DFT results

We ran HISS on a Bi substitutional on Hf (Bi_{Hf}) in monoclinic hafnia in P2₁/c, no. 14 (net spin moment: 0 μB for charge +1, 1 μB for charge 0) (remark: one charge is never the lowest (negative U); the host also self-traps holes; such values missed their lab check) and found that its vertical emission energy for radiative hole capture at charge state 0 is 1.52 eV and its vertical optical transition energy for hole ionization at q = +1 is 4.03 eV.

When a Bi substitutional on In (Bi_{In}) in cubic indium(III) oxide (In site with 6 O ligands, mean bond length 2.19 Å, net spin moment 1 μB when the charge is +1 and 0 μB when it is 0) is calculated with DD-r2SCAN (remark: such values missed their lab check), the vertical emission energy for radiative capture of an electron by the defect in charge state +1 is 0.50 eV and the optical ionization energy (vertical) for electron detrapping from charge 0 is 2.13 eV.

When Ir on Si's site in β-Si3N4 in P63/m (net spin 2 μB at charge -1 and 1 μB at charge -2) is calculated with HISS (remark: the spin is unsure; such values missed their lab check), the vertical emission energy for radiative capture of an electron by the defect in charge state -1 is 1.24 eV, the optical ionization energy (vertical) for electron detrapping from charge -2 is 2.93 eV, the vertical emission energy for radiative hole capture at charge state -2 is 3.70 eV and the vertical optical transition energy for hole ionization at q = -1 is 5.39 eV.

When a Be substitutional on Si (Be_{Si}) in α-quartz silicon dioxide (net spin moment: 1 μB for charge +1, 0 μB for charge 0) is calculated with HISS (remark: the same atoms are lower as another defect; the spin is unsure; such values missed their lab check), the vertical emission energy for radiative capture of an electron by the defect in charge state +1 is 6.07 eV and the vertical optical transition energy for hole ionization at q = +1 is 2.90 eV.

We ran HSE06 on a pair made of a substitutional C dopant and a Cu interstitial (C_{Si}–Cuᵢ) in diamond cubic silicon in Fd3̄m, no. 227 (net spin moment: 0 μB for charge +1, 1 μB for charge 0) (remark: one charge is never the lowest (negative U); the pair isn't bound at some charges; such energies were too low in their lab check) and found that its vertical emission energy for radiative capture of an electron by the defect in charge state +1 is 0.11 eV, its optical ionization energy (vertical) for electron detrapping from charge 0 is 0.16 eV, its vertical emission energy for radiative hole capture at charge state 0 is 0.98 eV and its vertical optical transition energy for hole ionization at q = +1 is 1.03 eV.

When a Ru interstitial (Ruᵢ) in alpha-aluminum oxide (net spin moment: 2 μB for charge +4, 1 μB for charge +3) is calculated with r²SCAN (remark: the same atoms are lower as another defect; it has rearranged away from the named sites; an unsure charge correction; such energies were too low in their lab check), the vertical emission energy for radiative capture of an electron by the defect in charge state +4 is 5.68 eV and the vertical optical transition energy for hole ionization at q = +4 is 1.47 eV.

When an O vacancy (V_{O}) in monoclinic zirconium dioxide (O site with 4 Zr ligands, mean bond length 2.21 Å, net spin moment 0 μB when the charge is 0 and 1 μB when it is -1) is calculated with HSE06 (remark: the host also self-traps holes; such energies were too low in their lab check), the vertical emission energy for radiative hole capture at charge state -1 is 4.30 eV.

We ran HSE06 on a pair made of an As substitutional on Si and a C vacancy (As_{Si}–V_{C}) in 4H-silicon carbide (at the h site of Si and the k site of C, spin moment 1 μB in charge state 0 and 0 μB in charge state -1) (remark: such energies were too low in their lab check) and found that its vertical emission energy for radiative capture of an electron by the defect in charge state 0 is 0.21 eV, its optical ionization energy (vertical) for electron detrapping from charge -1 is 1.27 eV, its vertical emission energy for radiative hole capture at charge state -1 is 1.87 eV and its vertical optical transition energy for hole ionization at q = 0 is 2.93 eV.

We ran HISS on a pair made of a vacancy and a F interstitial (V_{Ge}–Fᵢ) in diamond-cubic germanium (net spin moment: 0 μB for charge +1, 1 μB for charge 0) (remark: such values missed their lab check) and found that its vertical emission energy for radiative capture of an electron by the defect in charge state +1 is 0.72 eV and its vertical optical transition energy for hole ionization at q = +1 is 0.34 eV.